Relaxed structures from a DFT study of an O vacancy near the interface of HfO2/SiO2 on Si(001)

They can include metastable forms and reference structures, such as a clean host or a free molecule. Learned potentials proposed many of the starting structures, and made any amorphous part.

A periodic cell (H4Hf33O129Si122, charge +1, net moment 1 μB), relaxed in r2SCAN:
288
Lattice="10.8885 0 0 0 10.8885 0 1.0762 -0.3654 37.9438" pbc="T T T"
O 2.904 2.708 0.111
O 8.412 8.143 0.176
Si 4.08 3.837 0.279
Si 2.086 7.02 0.339
Si 9.581 9.272 0.28
Si 1.646 1.715 0.435
Si 4.163 9.378 0.396
Si 7.306 6.996 0.517
Si 7.566 1.792 0.568
Si 9.246 3.568 0.607
Si 0.33 8.116 1.54
Si 2.89 0.034 1.61
Si 5.732 2.775 1.647
Si 8.559 0.019 1.705
Si 3.092 5.449 1.71
Si 5.699 8.198 1.728
Si 8.386 5.384 1.802
Si 0.163 2.761 1.863
Si 4.331 1.37 2.971
Si 9.859 6.785 3.005
Si 1.6 9.514 2.997
Si 7.101 9.573 3.035
Si 1.622 4.156 3.072
Si 4.408 6.799 3.114
Si 9.842 1.292 3.198
Si 6.986 4.103 3.151
Si 5.692 0.023 4.378
Si 2.987 2.731 4.372
Si 8.404 2.704 4.438
Si 0.279 5.483 4.45
Si 2.98 8.179 4.384
Si 8.464 8.162 4.362
Si 5.703 5.463 4.527
Si 0.315 10.823 4.486
Si 1.66 1.365 5.782
Si 7.035 1.362 5.78
Si 4.306 4.078 5.796
Si 9.787 4.087 5.776
Si 1.63 6.843 5.785
Si 7.114 6.834 5.798
Si 4.346 9.539 5.76
Si 9.789 9.493 5.793
Si 8.414 -0.007 7.111
Si 0.265 2.72 7.129
Si 5.687 2.727 7.136
Si 2.965 5.466 7.136
Si 5.717 8.186 7.136
Si 3.005 0.012 7.155
Si 8.444 5.446 7.16
Si 0.258 8.155 7.162
Si 4.362 1.377 8.521
Si 9.765 1.357 8.477
Si 1.61 4.11 8.489
Si 7.046 4.081 8.496
Si 4.345 6.807 8.493
Si 9.792 6.806 8.535
Si 1.619 9.527 8.498
Si 7.077 9.545 8.503
Si 11.103 -0.025 9.832
Si 2.999 2.78 9.837
Si 5.738 0.022 9.866
Si 8.391 2.704 9.85
Si 5.694 5.442 9.864
Si 11.143 5.438 9.882
Si 2.995 8.177 9.857
Si 8.414 8.175 9.878
Si 1.604 1.379 11.077
Si 9.723 4.084 11.194
Si 1.625 6.818 11.218
Si 7.031 6.817 11.224
Si 4.394 9.537 11.197
Si 7.067 1.357 11.287
Si 4.358 4.102 11.274
Si 9.748 9.534 11.271
Si 3.007 0.085 12.409
Si 11.096 2.654 12.431
Si 3.001 5.51 12.606
Si 8.38 5.462 12.577
Si 5.715 8.181 12.631
Si 11.148 8.168 12.584
Si 8.366 -0.042 12.698
Si 5.715 2.724 12.661
Si 1.558 4.04 13.712
Si 1.703 9.606 13.75
Si 4.315 1.312 13.943
Si 9.817 1.327 13.929
Si 9.767 6.815 13.943
Si 7.048 4.124 14.027
Si 4.283 6.921 14.047
Si 7.029 9.483 14.157
Si 2.647 2.514 15.067
Si 10.97 5.18 15.082
Si 0.586 0.182 15.163
Si 8.759 2.973 15.188
Si 3.306 8.771 15.232
Si 5.877 5.767 15.307
Si 5.124 10.398 15.254
Si 8.26 7.848 15.46
O 1.599 1.383 15.623
O 9.879 4.079 15.698
O 7.085 6.761 15.78
H 0.874 5.803 16.167
O 3.058 3.344 16.407
O 8.186 2.199 16.513
O 11.213 10.241 16.562
H 5.404 -0.062 16.655
O 5.121 5.408 16.71
O 2.508 8.645 16.699
O 8.919 8.119 16.954
Si 1.294 9.355 17.533
Si 2.583 3.396 17.949
O 6.461 3.545 17.904
Si 7.853 2.724 18.001
O 10.022 5.924 17.984
O 1.058 3.985 18.087
Si 5.302 4.651 18.112
Si 9.79 7.516 18.188
O 11.233 8.248 18.238
O 9.207 3.485 18.518
O 2.671 1.911 18.564
O 3.815 4.226 18.637
Si 10.489 4.506 18.634
O 1.964 10.262 18.699
O 7.452 1.502 18.958
O 5.929 5.578 19.291
Si 2.05 0.773 19.504
O 9.003 7.748 19.627
O 11.431 1.292 19.867
O 6.646 10.083 19.978
Si 7.514 0.557 20.246
O 10.701 4.766 20.214
O 9.105 0.262 20.463
Si 6.34 5.191 20.805
O 2.903 0.606 20.868
Si 10.377 1.049 21.039
O 7.787 4.552 21.112
Si 9.165 8.001 21.219
Hf 5.96 8.806 21.285
O 5.236 4.16 21.439
O 6.318 6.664 21.514
O 7.041 1.231 21.633
O 10.308 8.984 21.617
O 3.211 5.774 21.672
Hf 9.688 4.485 21.806
O 10.006 2.431 21.891
O 4.109 8.25 21.915
O 7.807 8.563 22.036
O 9.294 6.595 22.085
O 2.786 3.167 22.168
Si 3.84 4.375 22.189
O 1.506 7.716 22.155
O 11.057 0.312 22.322
Si 2.968 7.199 22.375
O 5.376 10.276 22.563
Hf 3.083 1.058 22.771
Hf 0.655 9.258 23.122
O 11.245 4.838 23.151
Hf 7.533 6.637 23.31
O 2.551 9.977 23.292
Hf 6.53 0.87 23.507
O 4.847 1.966 23.561
O 1.548 1.845 23.759
O 6.418 5.016 23.83
Hf 10.392 1.569 23.927
O 3.797 4.601 23.855
O 8.363 2.002 24
O 8.812 4.882 23.956
O 5.835 7.619 24.047
O 3.294 7.212 24.056
Hf 4.404 9.201 24.104
Hf 1.796 3.856 24.175
Hf 10.378 6.056 24.723
O 11.413 7.853 24.664
O 10.58 10.633 24.719
O 8.673 7.467 24.776
O 6.167 10.168 24.884
Hf 7.464 3.624 25.005
Hf 4.986 5.941 24.981
O 3.663 0.368 25.063
O 10.936 3.097 25.257
O 6.525 1.693 25.533
O 1.321 5.503 25.477
Hf 4.483 2.229 25.69
O 2.66 3.043 25.918
O 5.543 4.033 25.947
Hf 2.104 7.343 26.005
O 3.66 8.798 26.02
O 6.635 6.307 26.33
O 3.708 6.042 26.52
O 8.562 9.788 26.508
O 9.725 6.019 26.606
Hf 6.789 -0.21 26.727
O 1.394 0.804 26.84
Hf 8.245 7.604 26.759
Hf 10.479 10.453 26.765
O 7.939 3.784 26.911
O 1.222 9.143 26.869
Hf 2.968 10.507 26.878
O 9.863 1.479 27.041
Hf 0.872 2.744 27.14
O 4.62 0.946 27.352
O 6.452 8.857 27.551
Hf 6.44 4.94 27.873
O 9.911 7.952 28.033
O 1.884 6.93 28.079
O 7.197 1.159 28.184
O 10.322 3.939 28.22
O 2.153 3.834 28.337
Hf 8.81 2.522 28.369
O 4.818 3.722 28.463
Hf 3.321 5.5 28.49
O 7.948 6.197 28.549
Hf 9.877 5.88 28.743
O 5.16 6.428 28.853
O 2.703 9.754 28.859
O 10.554 10.346 28.865
Hf 11.655 8.524 28.971
Hf 5.518 1.918 29.169
O 0.854 1.872 29.338
O 7.204 3.469 29.396
Hf 5.726 8.351 29.357
O 5.347 10.519 29.651
O 3.646 1.538 29.888
O 10.99 6.949 30.137
Hf 2.266 2.982 30.18
O 9.206 1.909 30.277
O 2.852 5.156 30.407
O 7.306 8.221 30.407
Hf 3.547 10.412 30.481
Hf 10.803 0.498 30.564
O 9.379 4.693 30.763
O 4.349 8.494 30.855
O 11.732 9.365 30.889
O 5.734 2.555 31.229
Hf 7.808 3.22 31.377
O 1.843 0.872 31.616
O 11.782 3.717 31.58
Si 10.418 4.515 31.964
Si 7.589 8.393 31.98
O 3.378 3.432 32.092
O 6.989 4.922 32.103
Hf 11.04 7.916 32.142
O 9.728 0.001 32.199
O 2.388 7.204 32.301
O 9.051 7.847 32.288
Hf 2.253 5.185 32.387
O 7.29 9.911 32.424
Si 4.721 2.648 32.511
O 7.707 1.674 32.594
O 11.11 5.829 32.632
O 3.153 9.86 32.684
O 4.17 1.147 32.846
O 6.332 7.519 32.756
Si 8.3 0.22 32.924
Hf 4.021 8.09 32.887
Si 2.667 0.504 32.986
O 9.697 3.595 33.109
Si 6.496 5.896 33.258
O 5.372 3.335 33.839
O 11.248 8.802 33.896
O 1.901 0.724 34.349
O 2.68 5.214 34.301
O 7.524 5.889 34.48
O 8.268 0.099 34.55
O 3.715 7.54 34.749
Si 10.011 3.42 34.761
O 11.533 2.841 35.046
O 3.478 2.501 35.327
O 8.774 2.548 35.284
O 9.489 7.473 35.303
Si 5.097 2.795 35.379
O 9.84 4.905 35.354
Si 2.669 6.431 35.378
Si 10.954 8.192 35.361
O 6.199 1.581 35.493
Si 1.96 1.908 35.474
Si 7.81 1.263 35.577
Si 8.728 6.079 35.551
O 1.194 7.056 35.575
O 5.446 3.809 36.603
O 11.008 9.223 36.63
O 1.878 1.234 36.936
O 2.996 5.854 36.853
O 8.001 6.001 36.988
O 8.165 0.789 37.064
H 5.882 9.591 37.128
H 10.824 3.604 37.221
O 4.16 7.875 37.842

A periodic cell (H4Hf33O129Si122, charge +2), relaxed in r2SCAN:
288
Lattice="10.8885 0 0 0 10.8885 0 1.0762 -0.3654 37.9438" pbc="T T T"
O 2.865 2.737 0.182
Si 4.049 3.857 0.248
O 8.363 8.142 0.234
Si 9.525 9.274 0.232
Si 2.05 7.03 0.309
Si 1.602 1.732 0.389
Si 4.14 9.396 0.373
Si 7.543 1.8 0.513
Si 7.25 6.983 0.452
Si 9.221 3.586 0.563
Si 0.292 8.13 1.533
Si 2.859 0.052 1.596
Si 5.707 2.781 1.634
Si 8.52 0.03 1.695
Si 3.056 5.464 1.714
Si 5.668 8.202 1.716
Si 0.119 2.77 1.849
Si 8.348 5.384 1.777
Si 4.301 1.381 2.946
Si 1.588 4.158 3.046
Si 9.82 6.791 2.97
Si 1.565 9.528 2.974
Si 7.069 9.577 3.011
Si 6.956 4.108 3.131
Si 4.374 6.814 3.098
Si 9.804 1.301 3.18
Si 5.662 0.031 4.37
Si 2.958 2.737 4.37
Si 8.372 2.714 4.441
Si 0.239 5.486 4.437
Si 2.944 8.194 4.383
Si 8.434 8.167 4.357
Si 5.67 5.468 4.519
Si 0.283 10.833 4.48
Si 4.316 9.549 5.747
Si 1.628 1.37 5.771
Si 7.005 1.364 5.77
Si 4.278 4.084 5.786
Si 9.758 4.094 5.767
Si 1.596 6.844 5.767
Si 7.082 6.837 5.783
Si 9.762 9.498 5.779
Si 8.386 -0.005 7.115
Si 0.238 2.725 7.135
Si 5.659 2.731 7.141
Si 2.935 5.469 7.138
Si 5.687 8.191 7.137
Si 2.975 0.018 7.159
Si 8.413 5.451 7.164
Si 0.229 8.159 7.163
Si 4.333 1.381 8.518
Si 9.737 1.36 8.472
Si 1.583 4.113 8.488
Si 7.02 4.084 8.494
Si 4.318 6.81 8.486
Si 9.763 6.81 8.531
Si 1.593 9.529 8.492
Si 7.049 9.545 8.5
Si 11.076 -0.023 9.841
Si 5.711 0.024 9.877
Si 8.365 2.705 9.866
Si 2.973 2.782 9.851
Si 5.668 5.446 9.875
Si 11.116 5.442 9.892
Si 2.97 8.18 9.866
Si 8.386 8.174 9.891
Si 1.58 1.375 11.08
Si 9.701 4.087 11.199
Si 1.602 6.82 11.218
Si 7.006 6.815 11.232
Si 4.373 9.533 11.2
Si 7.041 1.356 11.293
Si 4.334 4.103 11.281
Si 9.722 9.535 11.272
Si 2.983 0.083 12.431
Si 11.077 2.653 12.456
Si 2.977 5.515 12.621
Si 8.355 5.455 12.606
Si 11.123 8.166 12.598
Si 8.341 -0.044 12.714
Si 5.692 2.727 12.681
Si 5.696 8.183 12.654
Si 1.539 4.047 13.722
Si 1.683 9.596 13.757
Si 9.797 1.317 13.934
Si 4.294 1.311 13.954
Si 7.024 4.115 14.049
Si 9.749 6.811 13.951
Si 4.258 6.926 14.055
Si 7.012 9.483 14.174
Si 2.628 2.525 15.097
Si 10.956 5.181 15.113
Si 0.566 0.172 15.195
Si 8.739 2.951 15.229
Si 5.848 5.765 15.346
Si 3.285 8.775 15.262
Si 5.112 10.408 15.278
Si 8.256 7.844 15.494
O 1.573 1.386 15.602
O 9.86 4.071 15.675
O 7.07 6.761 15.755
H 0.865 5.808 16.186
O 3.041 3.348 16.42
O 8.187 2.165 16.536
O 11.206 10.227 16.573
H 5.403 -0.045 16.672
O 5.085 5.434 16.732
O 2.49 8.644 16.706
O 8.92 8.105 16.962
Si 1.285 9.353 17.577
O 6.473 3.576 17.819
Si 7.84 2.727 18.032
Si 2.576 3.388 17.984
O 10.021 5.911 17.968
O 1.053 3.985 18.079
Si 5.307 4.655 18.137
Si 9.783 7.496 18.222
O 11.226 8.23 18.237
O 9.211 3.48 18.496
O 2.667 1.893 18.557
O 3.822 4.212 18.643
Si 10.487 4.503 18.667
O 1.966 10.268 18.707
O 7.383 1.54 18.992
O 5.955 5.57 19.292
Si 2.063 0.773 19.548
O 8.988 7.738 19.629
O 11.449 1.293 19.889
O 6.646 10.085 19.981
O 10.709 4.774 20.224
Si 7.51 0.557 20.267
O 9.115 0.29 20.393
Si 6.377 5.203 20.822
O 2.934 0.598 20.882
Si 10.369 1.052 21.048
O 7.819 4.539 21.075
Si 9.182 8.008 21.23
Hf 5.977 8.825 21.332
O 5.266 4.173 21.433
O 6.374 6.683 21.502
O 10.36 8.972 21.554
O 7.077 1.21 21.666
O 3.235 5.771 21.657
Hf 9.699 4.482 21.846
O 10.01 2.438 21.885
O 4.124 8.246 21.859
O 9.305 6.599 22.078
O 1.528 7.71 22.143
O 7.847 8.596 22.053
O 2.838 3.154 22.166
Si 3.87 4.381 22.193
O 11.007 0.294 22.331
Si 2.994 7.201 22.361
O 5.358 10.306 22.585
Hf 3.14 1.052 22.806
O 11.277 4.832 23.144
Hf 0.672 9.247 23.116
Hf 7.565 6.663 23.337
O 2.559 9.971 23.286
Hf 6.559 0.865 23.555
O 4.89 1.985 23.596
O 1.567 1.828 23.729
O 3.818 4.62 23.848
O 6.452 5.033 23.81
O 8.843 4.882 23.942
Hf 10.412 1.553 23.953
O 8.388 2.004 24.007
O 3.328 7.228 24.038
O 5.859 7.644 24.021
Hf 4.41 9.214 24.131
Hf 1.828 3.843 24.174
Hf 10.412 6.047 24.735
O 11.444 7.841 24.651
O 10.61 10.619 24.73
O 8.717 7.472 24.785
O 6.195 10.162 24.899
Hf 7.485 3.626 25.009
Hf 5.018 5.946 24.972
O 3.692 0.358 25.051
O 10.973 3.091 25.253
O 1.36 5.494 25.469
O 6.563 1.686 25.558
Hf 4.523 2.222 25.733
O 2.693 3.026 25.899
O 5.569 4.034 25.918
Hf 2.132 7.334 26.004
O 3.689 8.79 26.029
O 6.678 6.29 26.305
O 3.74 6.039 26.502
O 8.582 9.785 26.524
O 9.767 6.007 26.608
Hf 6.797 -0.235 26.764
O 1.427 0.795 26.839
Hf 8.274 7.602 26.777
Hf 10.497 10.446 26.785
O 7.973 3.773 26.903
O 1.247 9.133 26.863
Hf 2.989 10.491 26.897
O 9.899 1.476 27.041
Hf 0.902 2.733 27.147
O 4.663 0.897 27.354
O 6.483 8.814 27.549
Hf 6.476 4.924 27.868
O 9.944 7.946 28.031
O 1.918 6.915 28.068
O 7.239 1.142 28.2
O 10.36 3.93 28.218
O 2.207 3.806 28.319
Hf 8.845 2.51 28.39
O 4.867 3.659 28.419
Hf 3.349 5.486 28.477
O 7.984 6.187 28.534
Hf 9.916 5.871 28.745
O 5.198 6.384 28.836
O 2.731 9.73 28.855
O 10.588 10.341 28.874
Hf 11.693 8.522 28.968
Hf 5.564 1.89 29.188
O 0.907 1.865 29.336
O 7.245 3.482 29.397
Hf 5.77 8.313 29.376
O 5.383 10.465 29.643
O 3.7 1.499 29.899
O 11.048 6.939 30.126
Hf 2.332 2.963 30.177
O 9.253 1.902 30.275
O 2.9 5.112 30.383
O 7.379 8.207 30.374
Hf 3.586 10.349 30.497
Hf 10.86 0.514 30.574
O 9.439 4.703 30.748
O 4.377 8.44 30.854
O 0.9 9.365 30.883
O 5.779 2.535 31.231
Hf 7.822 3.312 31.395
O 1.919 0.842 31.615
O 0.961 3.703 31.576
Si 10.492 4.511 31.939
Si 7.685 8.451 31.941
O 3.42 3.395 32.098
O 6.992 4.968 32.103
Hf 11.138 7.889 32.117
O 9.159 7.92 32.239
O 9.866 0.142 32.287
O 2.432 7.183 32.289
O 7.439 10.014 32.267
Hf 2.355 5.177 32.391
Si 4.765 2.621 32.507
O 7.766 1.763 32.639
O 11.177 5.815 32.618
O 3.239 9.822 32.689
O 6.45 7.668 32.762
Si 8.38 0.301 32.892
O 4.228 1.135 32.904
Hf 4.132 7.956 32.914
Si 2.735 0.452 32.985
O 9.736 3.606 33.083
Si 6.252 5.967 33.167
O 5.397 3.326 33.84
O 11.271 8.744 33.916
O 1.931 0.737 34.33
O 2.547 5.19 34.36
O 8.244 0.092 34.523
O 7.321 5.899 34.456
Si 9.991 3.444 34.722
O 3.564 7.588 34.794
O 11.513 2.867 35.066
O 8.797 2.532 35.295
O 9.717 4.916 35.321
O 9.377 7.478 35.288
Si 10.867 8.145 35.339
Si 1.951 1.933 35.425
O 3.477 2.522 35.37
Si 5.096 2.802 35.354
Si 8.57 6.081 35.441
Si 2.559 6.44 35.376
Si 7.807 1.262 35.533
O 6.196 1.597 35.539
O 1.07 7.006 35.704
O 5.424 3.817 36.609
O 10.908 9.22 36.607
O 1.852 1.261 36.914
O 2.953 5.859 36.864
O 8.152 0.773 37.042
O 7.923 6.013 36.952
H 5.859 9.605 37.109
H 10.828 3.664 37.205
O 4.128 7.892 37.878

A periodic cell (H4Hf33O129Si122), relaxed in r2SCAN:
288
Lattice="10.8885 0 0 0 10.8885 0 1.0762 -0.3654 37.9438" pbc="T T T"
O 2.91 2.708 0.148
O 8.398 8.141 0.237
Si 4.078 3.846 0.269
Si 2.044 7.035 0.346
Si 9.547 9.297 0.28
Si 1.659 1.696 0.423
Si 4.16 9.361 0.402
Si 7.573 1.82 0.59
Si 9.262 3.576 0.637
Si 7.319 6.968 0.572
Si 0.312 8.148 1.55
Si 2.901 0.03 1.619
Si 8.54 0.029 1.724
Si 5.728 2.794 1.657
Si 3.073 5.456 1.702
Si 5.69 8.182 1.743
Si 0.174 2.738 1.866
Si 8.41 5.378 1.859
Si 4.336 1.373 2.977
Si 9.871 6.802 3.031
Si 1.598 9.523 3.009
Si 7.089 9.569 3.047
Si 1.623 4.148 3.071
Si 4.391 6.791 3.121
Si 9.84 1.289 3.21
Si 6.983 4.101 3.177
Si 5.687 0.022 4.389
Si 2.986 2.729 4.378
Si 2.971 8.177 4.393
Si 8.458 8.165 4.378
Si 8.402 2.699 4.455
Si 0.287 5.479 4.458
Si 5.692 5.464 4.54
Si 0.312 10.825 4.501
Si 1.657 1.368 5.792
Si 7.033 1.355 5.794
Si 4.301 4.074 5.808
Si 9.785 4.089 5.784
Si 1.63 6.838 5.799
Si 7.105 6.835 5.809
Si 4.338 9.538 5.769
Si 9.786 9.493 5.807
Si 8.41 -0.01 7.126
Si 0.261 2.72 7.14
Si 5.683 2.722 7.145
Si 2.963 5.462 7.149
Si 5.709 8.186 7.146
Si 2.997 0.011 7.164
Si 8.436 5.445 7.168
Si 0.253 8.149 7.171
Si 4.355 1.375 8.53
Si 9.76 1.356 8.488
Si 1.604 4.109 8.502
Si 7.04 4.078 8.505
Si 4.34 6.804 8.505
Si 9.784 6.802 8.545
Si 1.611 9.524 8.506
Si 7.07 9.542 8.515
Si 11.096 -0.029 9.841
Si 2.992 2.776 9.847
Si 5.73 0.02 9.876
Si 8.383 2.701 9.86
Si 5.688 5.438 9.874
Si 11.133 5.435 9.892
Si 2.987 8.173 9.865
Si 8.405 8.17 9.888
Si 1.597 1.374 11.086
Si 9.714 4.08 11.204
Si 1.616 6.814 11.226
Si 7.024 6.811 11.236
Si 4.385 9.534 11.205
Si 7.058 1.354 11.296
Si 4.351 4.098 11.284
Si 9.739 9.53 11.279
Si 2.999 0.08 12.418
Si 11.086 2.648 12.44
Si 2.991 5.506 12.613
Si 8.369 5.454 12.589
Si 5.705 8.178 12.637
Si 11.139 8.163 12.592
Si 8.355 -0.047 12.706
Si 5.706 2.72 12.672
Si 1.549 4.035 13.718
Si 1.693 9.601 13.757
Si 9.806 1.321 13.936
Si 4.305 1.308 13.953
Si 7.035 4.118 14.042
Si 9.757 6.808 13.95
Si 4.272 6.92 14.051
Si 7.019 9.478 14.164
Si 2.636 2.51 15.075
Si 10.96 5.173 15.091
Si 0.574 0.175 15.17
Si 8.746 2.961 15.2
Si 3.294 8.767 15.242
Si 5.86 5.765 15.314
Si 5.114 10.393 15.263
Si 8.25 7.842 15.464
O 1.587 1.377 15.623
O 9.868 4.07 15.697
O 7.073 6.757 15.78
H 0.867 5.795 16.172
O 3.042 3.341 16.412
O 8.18 2.181 16.522
O 11.201 10.233 16.565
H 5.397 -0.067 16.663
O 5.089 5.422 16.711
O 2.494 8.641 16.704
O 8.912 8.116 16.95
Si 1.28 9.351 17.544
O 6.457 3.567 17.858
Si 7.834 2.726 18.006
Si 2.569 3.388 17.958
O 10.01 5.917 17.974
O 1.044 3.981 18.087
Si 5.288 4.656 18.11
Si 9.774 7.508 18.193
O 11.218 8.239 18.237
O 9.194 3.48 18.511
O 2.66 1.902 18.563
O 3.805 4.218 18.635
Si 10.474 4.503 18.644
O 1.95 10.262 18.702
O 7.394 1.525 18.97
O 5.918 5.579 19.283
Si 2.04 0.771 19.519
O 8.975 7.741 19.615
O 11.423 1.294 19.869
O 6.623 10.083 19.966
Si 7.493 0.555 20.243
O 10.686 4.769 20.215
O 9.093 0.275 20.409
Si 6.33 5.197 20.802
O 2.898 0.599 20.872
Si 10.353 1.05 21.031
O 7.773 4.543 21.085
Si 9.143 8 21.211
Hf 5.94 8.817 21.296
O 5.224 4.167 21.428
O 6.315 6.671 21.503
O 7.043 1.21 21.641
O 10.302 8.974 21.576
O 3.196 5.773 21.657
Hf 9.667 4.48 21.814
O 9.983 2.432 21.877
O 4.09 8.246 21.873
O 7.797 8.577 22.032
O 9.265 6.593 22.068
O 1.49 7.712 22.134
O 2.789 3.161 22.163
Si 3.83 4.381 22.188
O 11.009 0.301 22.31
Si 2.953 7.201 22.359
O 5.343 10.287 22.564
Hf 3.089 1.05 22.785
O 11.229 4.836 23.133
Hf 11.52 9.252 23.106
Hf 7.516 6.643 23.314
O 2.526 9.968 23.277
Hf 6.526 0.862 23.524
O 4.853 1.975 23.563
O 1.529 1.829 23.723
O 3.782 4.616 23.846
O 6.401 5.02 23.819
Hf 10.375 1.56 23.935
O 8.794 4.88 23.936
O 8.348 2.009 23.988
O 3.28 7.225 24.036
O 5.817 7.625 24.035
Hf 4.377 9.209 24.113
Hf 1.78 3.844 24.161
O 11.391 7.84 24.641
Hf 10.362 6.043 24.722
O 10.55 10.61 24.689
O 8.665 7.47 24.761
O 6.154 10.165 24.882
O 3.662 0.352 25.032
Hf 7.441 3.625 25
Hf 4.972 5.942 24.984
O 10.936 3.093 25.236
O 6.524 1.688 25.534
O 1.31 5.498 25.456
Hf 4.479 2.214 25.694
O 2.66 3.023 25.874
O 5.521 4.026 25.943
Hf 2.078 7.34 25.993
O 3.645 8.794 26.017
O 6.631 6.286 26.316
O 3.681 6.055 26.505
O 8.524 9.802 26.486
O 9.702 6.005 26.595
Hf 6.745 -0.217 26.746
Hf 8.225 7.615 26.745
Hf 10.448 10.44 26.743
O 1.378 0.783 26.756
O 1.206 9.138 26.838
O 7.936 3.786 26.893
Hf 2.943 10.494 26.885
O 9.849 1.471 26.988
Hf 0.893 2.723 27.147
O 4.616 0.92 27.335
O 6.446 8.82 27.527
Hf 6.437 4.93 27.886
O 9.886 7.978 27.969
O 1.825 6.918 28.057
O 7.199 1.16 28.175
O 10.333 3.932 28.187
Hf 8.82 2.513 28.336
O 2.205 3.807 28.274
O 4.835 3.708 28.489
Hf 3.288 5.51 28.483
O 7.938 6.216 28.559
Hf 9.869 5.87 28.73
O 5.156 6.405 28.831
O 2.672 9.749 28.845
O 10.551 10.37 28.825
Hf 11.618 8.551 28.945
O 0.921 1.841 29.232
Hf 5.53 1.912 29.194
O 7.25 3.489 29.383
Hf 5.753 8.327 29.358
O 5.375 10.468 29.613
O 3.69 1.516 29.905
O 10.869 7.024 30.122
O 9.236 1.893 30.236
Hf 2.288 3.003 30.18
O 2.645 5.176 30.327
O 7.371 8.326 30.421
Hf 10.877 0.527 30.537
Hf 3.566 10.358 30.485
O 9.481 4.643 30.74
O 4.369 8.437 30.801
O 11.687 9.382 30.846
O 5.828 2.536 31.231
Hf 7.902 3.198 31.352
O 11.764 3.447 31.529
O 1.881 0.862 31.572
Si 10.571 4.429 31.918
O 3.507 3.529 31.984
Si 7.487 8.402 32.003
O 7.185 4.926 32.119
Hf 11.192 7.857 32.116
O 9.813 0.029 32.187
Hf 2.555 5.375 32.414
O 2.185 7.442 32.35
Si 4.77 2.673 32.485
O 11.221 5.783 32.502
O 8.638 7.302 32.479
O 7.793 1.674 32.612
O 3.176 9.837 32.565
O 7.445 9.877 32.552
O 4.179 1.192 32.83
O 6.298 7.436 32.758
Si 2.716 0.448 32.938
Hf 4.127 7.856 32.882
Si 8.429 0.25 32.967
Si 7.446 6.188 33.012
O 9.775 3.638 33.136
O 5.399 3.352 33.825
O 10.919 8.813 33.842
O 1.962 0.68 34.32
O 2.471 5.168 34.384
O 7.638 5.826 34.544
O 8.404 0.155 34.593
Si 10.101 3.434 34.765
O 3.749 7.444 34.775
O 11.576 2.779 35.079
O 3.531 2.466 35.342
O 8.828 2.618 35.317
Si 5.14 2.804 35.348
Si 2.017 1.858 35.446
O 9.977 4.908 35.42
Si 2.609 6.434 35.375
Si 10.873 8.255 35.353
O 6.269 1.612 35.483
O 1.207 7.232 35.535
O 9.457 7.46 35.453
Si 7.88 1.321 35.585
Si 8.812 6.015 35.655
O 5.452 3.804 36.606
O 10.924 9.287 36.636
O 1.929 1.186 36.922
O 2.866 5.879 36.888
O 8.197 0.834 37.081
O 8.051 5.893 37.072
H 5.887 9.577 37.142
H 10.845 3.62 37.258
O 4.151 7.866 37.861
